Computed values

Formula, Symmetry, Case, Theory, Strain normal to the (0001) plane [%]
InGa3Te4, P3m1, +0.8% biaxial strain in the (0001) plane, PBE+D3(BJ), -0.566
CdZn5O6, P3m1, (0001)-plane biaxial strain: -1%, DFT (PBE), 0.893
CrTiNbN3, P3m1, -1% biaxial strain in the (0001) plane, DFT (PBEsol), 0.953
In3GaTe2Se2, P3m1, -1.6% biaxial strain in the (0001) plane, PBE+D3(BJ), 1.252
In2CS, P3m1, (0001)-plane biaxial strain: +2%, DFT (PBEsol), -0.957
WNbS2Se2, P3m1, (0001)-plane biaxial strain: -1.5%, PBE+D3(BJ), 0.501
CdI2-type HfSe2, -, (0001)-plane biaxial strain: +0.75%, PBE+D3(BJ), -0.299
Ga2SeS, P3m1, -4.5% biaxial strain in the (0001) plane, PBE+D3(BJ), 2.291
WNb2C3, P-3m1, +2% biaxial strain in the (0001) plane, DFT (PBE), -1.490
GaAl2N3, P3m1, (0001)-plane biaxial strain: +1%, DFT (PBE), -0.363
Ga2AlN3, P3m1, (0001)-plane biaxial strain: +3%, DFT (PBEsol), -1.200
LiNbS3, R3c, (0001)-plane biaxial strain: +1.5%, DFT (PBE), -1.113
ScInO3, R-3, (0001)-plane biaxial strain: -0.5%, DFT (PBEsol), 0.409
In3GaSe2S2, R3m, (0001)-plane biaxial strain: +2%, PBE+D3(BJ), -1.463
ordered In0.5Ga1.5O3, R3, (0001)-plane biaxial strain: -1.2%, DFT (PBEsol), 1.012
ZrSiC2, P3m1, (0001)-plane biaxial strain: +1%, DFT (PBEsol), -0.643
LaZn5, P6/mmm, (0001)-plane biaxial strain: -0.8%, DFT (PBEsol), 0.564
corundum (Al2O3), -, (0001)-plane biaxial strain: -1.2%, DFT (PBE), 0.576
Au2CuIn3Sn6, P3m1, +0.8% biaxial strain in the (0001) plane, DFT (PBEsol), -0.728
ordered Hf0.8Zr0.2C, R-3m, (0001)-plane biaxial strain: +2%, DFT (PBE), -1.064
Lu3Mn3Ga2Si, P-6, (0001)-plane biaxial strain: -3%, DFT (PBEsol), 3.372
dolomite-type SrB2SnO6, R-3, +2% biaxial strain in the (0001) plane, DFT (PBE), -2.302
GeSb2S2Te2, R3m, (0001)-plane biaxial strain: +2%, rev-vdW-DF2, -2.164
MgSiPAs, R3m, (0001)-plane biaxial strain: -1.5%, DFT (PBEsol), 0.874
ilmenite-type LiNbO3, R-3, +1.2% biaxial strain in the (0001) plane, DFT (PBEsol), -0.351
1T-HfS2, -, (0001)-plane biaxial strain: -0.5%, PBE+D3(BJ), 0.190
GaBN2, P3m1, (0001)-plane biaxial strain: +1.6%, DFT (r2SCAN), -0.477
Mg2SnGeO6, R3, +0.5% biaxial strain in the (0001) plane, DFT (PBE), -0.297
ordered AlP0.5Sb0.5, R3m, (0001)-plane biaxial strain: +1%, DFT (PBE), -0.485
Ta2Nb2MoC5, R-3m, (0001)-plane biaxial strain: +3%, DFT (PBE), -2.272
In2CTe, R3m, (0001)-plane biaxial strain: -1%, DFT (PBEsol), 0.492
TaWN2, P3m1, +3% biaxial strain in the (0001) plane, DFT (PBE), -2.791